Simulation summary

[SCAN] B2 RuAl in Pm-3m: D(E) averaged from about 0.4 eV below to about 0.4 eV above E_F = 0.724 states/eV per atom
[r2SCAN+SOC] Ta3TiVC5 in I4mm: D(E) averaged from about 0.4 eV below to about 0.4 eV above E_F = 0.382 states/eV per atom
[LDA] HfZrCS in P-6m2, Se substitutional on S (SeS) (next to 6 Hf), substitution level 1/8: D(E) averaged from about 0.4 eV below to about 0.4 eV above E_F = 0.223 states/eV per atom
[r2SCAN] ZrTi2N3 in P-3m1, O substitutional on N (ON) (site 4 of 4), substitution level 1/24: D(E) averaged from about 0.4 eV below to about 0.4 eV above E_F = 0.377 states/eV per atom
[HSE06] Fe3SnC in Pm-3m, In substitutional on Sn (InSn), substitution level 1/8 (remark: doubtful: the cells may be in different spin or electronic states, so their differences needn't come from the stated change): D(E) averaged from about 0.4 eV below to about 0.4 eV above E_F = 0.303 states/eV per atom
[HSE06] Ba2AuIn4Ge3 in P-4m2, neutral missing Ge atom (VGe) (4-fold site), supercell of 30 atoms: D(E) averaged from about 0.4 eV below to about 0.4 eV above E_F = 0.330 states/eV per atom
[r2SCAN+SOC] ScCuGa2 in P4/mmm, Lu substituting for Sc, 1 in 8: D(E) averaged from about 0.4 eV below to about 0.4 eV above E_F = 0.460 states/eV per atom
[r2SCAN+rVV10] ZrNi4Cu in F-43m, neutral Ni on the Cu site (NiCu), supercell of 24 atoms: D(E) averaged from about 0.4 eV below to about 0.4 eV above E_F = 0.768 states/eV per atom
[r2SCAN] Fe2Co in P-3m1: D(E) averaged from about 0.4 eV below to about 0.4 eV above E_F = 0.439 states/eV per atom, spin polarization near the Fermi level = -41.52 %, maximum spin magnetic moment on a single atom = 2.850 Bohr magnetons
[r2SCAN+rVV10] CaY3Ni8 in Cm, Co substitutional on Ni (CoNi) (site 3 of 4), substitution level 1/24: D(E) averaged from about 0.4 eV below to about 0.4 eV above E_F = 0.738 states/eV per atom, spin polarization near the Fermi level = -13.05 %, net spin magnetic moment per cell = 2.571 Bohr magnetons, maximum spin magnetic moment on a single atom = 1.685 Bohr magnetons
[PBEsol] Mg4Pt5Sn6 in Cm, neutral Mg on the Pt site (MgPt) (site 4 of 5), supercell of 45 atoms: D(E) averaged from about 0.4 eV below to about 0.4 eV above E_F = 0.388 states/eV per atom
[PBEsol] NpSi2 in C2/c, neutral missing Np atom (VNp), supercell of 24 atoms: D(E) averaged from about 0.4 eV below to about 0.4 eV above E_F = 1.812 states/eV per atom, spin polarization near the Fermi level = 8.13 %, net spin magnetic moment per cell = 3.897 Bohr magnetons, maximum spin magnetic moment on a single atom = 3.364 Bohr magnetons
[WC] Rb8Pt2AsP3 in Cm: D(E) averaged from about 0.4 eV below to about 0.4 eV above E_F = 0.703 states/eV per atom
[r2SCAN+SOC] Pd2CuIn in P4/mmm, neutral missing Cu atom (VCu), supercell of 32 atoms: D(E) averaged from about 0.4 eV below to about 0.4 eV above E_F = 0.247 states/eV per atom
[rSCAN] La4Ge3 in I-43d, neutral missing La atom (VLa), supercell of 28 atoms (remark: doubtful): D(E) averaged from about 0.4 eV below to about 0.4 eV above E_F = 0.644 states/eV per atom
[r2SCAN+rVV10] YTaN2 in R-3m: D(E) averaged from about 0.4 eV below to about 0.4 eV above E_F = 0.319 states/eV per atom
[TM] Nb2Cr3Co in R-3m, neutral Cr-on-Co antisite, 24-atom cell: D(E) averaged from about 0.4 eV below to about 0.4 eV above E_F = 1.249 states/eV per atom
[HSE06] SrZnGa in Imm2, neutral interstitial Ar (Ar_{i}), supercell of 24 atoms: D(E) averaged from about 0.4 eV below to about 0.4 eV above E_F = 0.300 states/eV per atom
[r2SCAN+SOC] Si4C in Imm2, Ga substituting for Si (site 2 of 5), 1 in 40: D(E) averaged from about 0.4 eV below to about 0.4 eV above E_F = 0.080 states/eV per atom
[HSE06] Hf6MnSn2 in P-62m, neutral missing Sn atom (VSn), supercell of 27 atoms: D(E) averaged from about 0.4 eV below to about 0.4 eV above E_F = 0.697 states/eV per atom
[r2SCAN] L12 TiPd3, As substitutional on Pd (AsPd), substitution level 1/24: D(E) averaged from about 0.4 eV below to about 0.4 eV above E_F = 0.866 states/eV per atom
[HSE06] Mg5Zn2In in Fmmm, neutral Mg interstitial (Mg_{i}), supercell of 32 atoms: D(E) averaged from about 0.4 eV below to about 0.4 eV above E_F = 0.339 states/eV per atom
[LDA] Sc4AgAl3 in Pmmm, neutral Al on the Sc site (AlSc) (next to 8 Al), supercell of 32 atoms: D(E) averaged from about 0.4 eV below to about 0.4 eV above E_F = 0.699 states/eV per atom
[SOGGA] Pt2B in P63/mmc, Zr substituting for Pt, 1 in 16: D(E) averaged from about 0.4 eV below to about 0.4 eV above E_F = 0.420 states/eV per atom